DFT results

We ran r2SCAN on P substituting for S in S [P3221] (1 in 27) and found that its total magnetic moment per cell is 1 μ_B and its highest spin moment of any atom is 0.286 μ_B.